Formula  Space group  Case  Method  Remark  Formation energy E_f [eV]
Pt3Cu2Al3  P4mm  neutral Cu-on-Al antisite (next to 6 Al, 4 Cu and 2 Pt), 32-atom cell, from the pure elements  MACE-MPA-0 (machine-learned potential)  -  0.4
AuCu2Zn  P4/mmm  neutral Cu vacancy, 32-atom cell, from the pure elements  r²SCAN  -  0.6
BaAlSiF  P4/nmm  neutral Si monovacancy (V_Si), relative to the pure elements, supercell of 32 atoms  rVV10  doubtful: it includes the strain energy of another functional's geometry  1.3
MnRh6Pt  Pmmm  neutral Pt-on-Rh antisite defect (Pt_Rh) (site 2 of 3), relative to the pure elements, supercell of 32 atoms  r²SCAN  -  -0.2
MnFe14Zn  Cmmm  neutral Fe monovacancy (V_Fe) (site 4 of 6), relative to the pure elements, supercell of 32 atoms  MACE-MPA-0 (machine-learned potential)  -  2.1
BaAu3Si  C2/m  neutral Au monovacancy (V_Au) (8-fold site), relative to the pure elements, supercell of 30 atoms  r²SCAN  -  0.3
Sc2Ir5P2  P4/mmm  neutral Ir monovacancy (V_Ir) (12-fold site), relative to the pure elements, supercell of 36 atoms  PET-OMat-S (machine-learned potential)  -  1.8
Mg14InSn  P4/mmm  neutral Mg interstitial, 32-atom cell, from the pure elements  MACE-MPA-0 (machine-learned potential)  -  1.8
La9In3O2  P-3m1  neutral In self-interstitial (In_i), relative to the pure elements, supercell of 28 atoms  r²SCAN  -  1.6
Ti6Sn2O  Fm-3m  neutral Ti interstitial, 36-atom cell, from the pure elements  HSE06  doubtful: it includes the strain energy of another functional's geometry  3.7
Ge3Si  Cmcm  neutral Si-on-Ge antisite defect (Si_Ge) (next to 4 Ge), 32-site supercell, μ_Ge at the Ge-rich limit  GAM  doubtful: it includes the strain energy of another functional's geometry  -0.3
NaMgCuF6  P312  neutral H interstitial, 27-atom cell, from the pure elements  SevenNet-l3i5 (machine-learned potential)  -  -2.1